Simulation summary

C<sub>4</sub>H<sub>3</sub>KN<sub>2</sub>O<sub>2</sub>S [P2/c] by r2SCAN+rVV10 => n(K 3p) per atom summed over filled states 6.0, potassium 3p band centre (filled states only, valence band top at zero) -12.39 eV, n(C 2p) per atom summed over filled states 2.3, carbon 2p band centre (filled states only, valence band top at zero) -6.08 eV, n(O 2p) per atom summed over filled states 4.7, oxygen 2p band centre (filled states only, valence band top at zero) -3.62 eV